DFT results

PBEsol (partly with r2SCAN force constants) + T-matrix run on ZnInGaO4 (R3m), F on O's site, ordered model, (1 Ga + 3 Zn)-coordinated O site, charge +1 (remark: not checked against measurements; the defect's scattering is probably a little low; a weak resonance can come from the cell's size; the real, disordered material conducts heat much less well) finished: phonon-scattering resonance frequency f_res = 2.0 THz
PBEsol (partly with r2SCAN force constants) + T-matrix run on aluminium nitride, Ba_Al center, q = -1 (remark: not checked against measurements; the defect's scattering is probably a little low; a weak resonance can come from the cell's size; from a small supercell, whose images affect the defect strongly) finished: phonon-scattering resonance frequency f_res = 2.4 THz
PBEsol (partly with r2SCAN force constants) + T-matrix run on indium(III) nitride, Mg_In center, q = -1 (remark: not checked against measurements; the defect's scattering is probably a little low; a weak resonance can come from the cell's size; the host's gap nearly or wholly closes in this functional) finished: phonon-scattering resonance frequency f_res = 4.8 THz
r2SCAN + T-matrix run on c-boron monophosphide, Cl_P center, q = +2 (remark: not checked against measurements) finished: phonon-scattering resonance frequency f_res = 4.0 THz
r2SCAN + T-matrix run on 4H-carborundum, Cu_i center, polytype 4H, total charge Q = +1 (remark: not checked against measurements; the defect's scattering is probably a little low; a weak resonance can come from the cell's size) finished: phonon-scattering resonance frequency f_res = 4.8 THz
PBEsol (partly with r2SCAN force constants) + T-matrix run on zinc-blende GeSi (F-43m), Bi on Ge's site, ordered model, charge +1 (remark: not checked against measurements; the real, disordered material conducts heat much less well) finished: phonon-scattering resonance frequency f_res = 1.8 THz
r2SCAN + T-matrix run on germanium, Na_i center, q = +1 (remark: not checked against measurements) finished: phonon-scattering resonance frequency f_res = 4.9 THz
HSE06 (partly with r2SCAN force constants) + T-matrix run on zinc-blende AlAs (F-43m), Sn on As's site, charge -1 (remark: not checked against measurements; the defect's scattering is probably a little low; a weak resonance can come from the cell's size) finished: phonon-scattering resonance frequency f_res = 2.2 THz